Calculated properties

compound & symmetry & functional & computed band gap [eV] \\
\hline
Cu$_{2}$TiO$_{4}$ & Imma & r²SCAN & 0.00 \\